Computed values

compound, space group, theory, result, lab value
tetragonal RbMg2Mn2As3, "P4mm, No. 99", r2SCAN+rVV10, theoretical density 4.06 g/cm3; E_hull (compound itself excluded from the hull) 24 meV atom⁻¹; energy of cohesion 3.23 eV atom⁻¹, -
tetragonal ordered Rb0.5Na0.5InTe2, "I-4, No. 82", r2SCAN+rVV10, theoretical density 4.62 g/cm3; E_hull (compound itself excluded from the hull) 64 meV atom⁻¹; energy of cohesion 2.89 eV atom⁻¹, -
D1a MoNi4, -, DFT (r2SCAN), theoretical density 9.70 g/cm3; E_hull (compound itself excluded from the hull) 6 meV atom⁻¹; energy of cohesion 4.89 eV atom⁻¹; total density of states (TDOS) at EF 1.06 per eV per atom, -
triclinic C4S4F6, "P-1, No. 2", r2SCAN+D4, theoretical density 2.09 g/cm3; E_hull (compound itself excluded from the hull) 263 meV atom⁻¹, -
cubic Ta2WOs, "Fm-3m, No. 225", DFT (r2SCAN), theoretical density 18.73 g/cm3; energy of cohesion 8.35 eV atom⁻¹; total density of states (TDOS) at EF 0.23 per eV per atom, -
monoclinic Ti2Ta3HgF2, "Cm, No. 8", r2SCAN+rVV10, theoretical density 11.55 g/cm3; energy of cohesion 5.81 eV atom⁻¹; total density of states (TDOS) at EF 0.507 per eV per atom, -
trigonal Pd2In3, "P-3m1, No. 164", DFT (r2SCAN), theoretical density 9.27 g/cm3; E_hull (compound itself excluded from the hull) -38 meV atom⁻¹; energy of cohesion 3.63 eV atom⁻¹; total density of states (TDOS) at EF 0.27 per eV per atom, -
Ta2RhB2, P4/mbm, DFT-PBE, theoretical density 13.51 g/cm3; E_hull (compound itself excluded from the hull) 78 meV atom⁻¹; energy of cohesion 7.57 eV atom⁻¹; total density of states (TDOS) at EF 0.57 per eV per atom, -
triclinic Ni2Ta4O11, "P1, No. 1", DFT-PBE, theoretical density 7.90 g/cm3; E_hull (compound itself excluded from the hull) 157 meV atom⁻¹; energy of cohesion 6.77 eV atom⁻¹, -
hexagonal LuRe2, "P6_3/mmc, No. 194", DFT (r2SCAN), theoretical density 16.92 g/cm3; E_hull (compound itself excluded from the hull) -201 meV atom⁻¹; energy of cohesion 6.82 eV atom⁻¹; total density of states (TDOS) at EF 0.68 per eV per atom, -
monoclinic RbCrCl3, "C2/c, No. 15", r2SCAN+rVV10, theoretical density 3.15 g/cm3; E_hull (compound itself excluded from the hull) 16 meV atom⁻¹; energy of cohesion 3.54 eV atom⁻¹, -
rhombohedral HfTaC2, "R-3m, No. 166", DFT-PBEsol, theoretical density 13.82 g/cm3; total density of states (TDOS) at EF 0.28 per eV per atom, "Ta0.5Hf0.5C (alloy, rock salt, Fm-3m): density 13.6 g/cm³ (X-ray diffraction)"